{"formula": "HfTi₅Rh₈In₂", "sg": "P2/m", "xc": "DFT-r2SCAN", "formation energy from the elements [eV atom⁻¹]": -0.80}
{"formula": "Sc4RuCo", "sg": "I422", "case": "(100) surface, 6.3 Å film", "xc": "DFT-PBEsol", "density of states N(E) averaged over approximately EF ± 0.2 eV [states/eV per atom]": 0.979}
{"formula": "Ge₂Bi₂S₅", "sg": "P3̄m1", "case": "two-dimensional (2D) nanosheet, 2 layers thick", "xc": "r2SCAN+rVV10", "average nearest-neighbor distance [Å]": 2.711, "height difference Δz between the highest and lowest atoms [Å]": 28.57, "average interlayer spacing [Å]": 15.72}
{"formula": "SrTlSCl", "sg": "R3m", "case": "neutral S vacancy, 28-atom cell", "xc": "DFT-HSE06", "theoretical widest band gap in the vicinity of the Fermi level [eV]": 2.016, "theoretical occupied-unoccupied gap [eV]": 1.333}
{"formula": "Rh₂AgSn₂", "sg": "P4/mbm", "case": "(101) slab, 11.4 Å thick film", "xc": "r2SCAN+D3(BJ)-ATM", "density of states N(E) averaged over approximately EF ± 0.2 eV [states/eV per atom]": 0.430}
{"formula": "TiMo11", "sg": "Cmmm", "case": "(010) surface, 19.9 Å film", "xc": "vdW-DF3-opt1", "density of states N(E) averaged over approximately EF ± 0.2 eV [states/eV per atom]": 0.681}
{"formula": "La2O3-type U₂N₃", "case": "(101̄1) slab, 8.3 Å thick film", "xc": "DFT (LDA)", "work function Φ [eV]": 3.31}
{"formula": "ScCuOS", "sg": "R3̄m", "case": "(112̄0) slab, 7.2 Å thick film", "xc": "r2SCAN+rVV10", "E_vac − E_VBM [eV]": 5.04}
{"formula": "Ca₂Au₂MgZn₃Ga₂", "sg": "C2", "xc": "r2SCAN+SOC", "average volume per atom [Å³ per atom]": 19.7}
{"formula": "Ta₅Si₃N", "sg": "P6₃/mcm", "case": "neutral V_{Si}, 36-atom supercell, elemental reference states", "xc": "PET-OMAD-S (machine-learned potential)", "energy of formation [eV]": 2.49}
{"formula": "Rh3Pt12Cu", "sg": "P4/mmm", "xc": "DFT-HSE06", "density of states N(E) averaged over approximately EF ± 0.4 eV [states/eV per atom]": 1.054}
{"formula": "RhPt₃", "sg": "P4/mmm", "case": "(110) slab, 3.9 Å thick film", "xc": "DFT (LDA)", "density of states N(E) averaged over approximately EF ± 0.2 eV [states/eV per atom]": 1.634}
{"formula": "In2Sb4TeSe7", "sg": "Pm", "xc": "rev-vdW-DF2", "formation energy from the elements [eV atom⁻¹]": -0.29}
{"formula": "CoNi₄Pd", "sg": "P4/mmm", "xc": "DFT-r2SCAN", "unit-cell parameter a [Å]": 2.536, "lattice parameter c [Å]": 10.61, "density ρ [g/cc]": 9.739, "average nearest-neighbor distance [Å]": 2.476, "mean interatomic distance between nickel and its 12 nearest neighbouring atoms [Å]": 2.516}
{"formula": "SrMgAlSn₂", "sg": "I4̄m2", "case": "Ga_{Sn}, substituted fraction x = 1/10", "xc": "DFT-PBEsol", "substitution energy E_sub [eV]": 0.00}
{"formula": "CaMgPt2Al2", "sg": "P-3m1", "case": "(10-10) surface, 7.6 Å film", "xc": "DFT-PBEsol", "surface formation energy [J m-2]": 1.68}